Simulation summary

five-coordinate site of α-AlF3(01-12), ligand transfer F* + Ga(CH3)3 → CH3* + GaF(CH3)2, which hands CH3 to a top Al atom (originally bonded to 5 F), 1.92 nm² cell by r2SCAN+rVV10 => length of the new C-Al bond in the product 1.94 Å